[r2SCAN+rVV10] Hg3CdTe4 (Pmn21), (010) surface, ending in HgCdTe2 over Hg2Te2: tensile surface stress averaged over directions = 0.3 N/m
[HSE06] wurtzite AlN (P63mc), B on Al's site next to C on N's site (remark: B_Al–C_N(+5) has rearranged away from the named sites; B_Al–C_N(+5) may not be converged; C_N(+5) may not be converged): binding energy (positive if they attract) (Fermi level at the valence band's top) = 2.85 eV
[r2SCAN] Sr2Pt4Al3Sn (P-4m2), (112) surface, ending in Al over Pt: outer atoms move out from slab middle (Al) = -0.36 Å
[r2SCAN with HSE06 band edges] orthorhombic Ir2S3 (#60), vanadium atom occupying an Ir lattice site: unpaired electrons (charge +1) = 1, unpaired electrons (charge 0) = 2, unpaired electrons (charge -1) = 3
[HSE06] tetragonal ZnCu2Sr2O2S2(101) slab (#139), terminated by S over Cu, from the bulk band edges: electron affinity = 2.3 eV
[r2SCAN] Ba3SiO5 (I4/mcm), (112) surface, ending in half a plane of Ba over O: surface energy = 0.8 J/m2
[r2SCAN with HSE06 band edges] gahnite (Al2ZnO4), Mn atom occupying a Zn lattice site (remark: Its formation energy is below zero at every Fermi level, so either the crystal takes up this defect in bulk, or a competing phase that would limit it isn't listed): zero phonon line (electron capture at charge +1) = 4.01 eV, relaxation energy (electron capture at charge +1) = 1.27 eV, mean phonon energy (electron capture at charge +1) = 85 meV, lower bound on the Huang Rhys factor (electron capture at charge +1) = 15.0, classical barrier to nonradiative capture (electron capture at charge +1) = 1.47 eV, emission peak if radiative (electron capture at charge +1) = 2.73 eV
[r2SCAN] rock-salt RbF (Fm-3m), (210) surface, ending in RbF over RbF, from the bulk band edges: ionization energy = 6.2 eV
[r2SCAN+U] monoclinic CoAgF5(001) slab (#15), terminated by a half layer of F over F and F, from the bulk band edges: electron affinity = 7.6 eV
[r2SCAN with HSE06 band edges] AgPbAsS3 (P21/c), As vacancy: emission width at 300 K (electron capture at charge 0) = 0.33 eV
[r2SCAN] Cu3In2GaSe6 (C2), (20-1) surface, ending in 3 Se over Cu3InGa2 and, on the other side, ending in Se over Cu3In3Se4: mean surface energy = 0.41 J/m², mean tensile surface stress averaged over directions = 0.3 N/m
[r2SCAN] B2 TiRu (Pm-3m), (111) surface, ending in half a plane of Ru over Ti: tensile surface stress averaged over directions = 2.2 N/m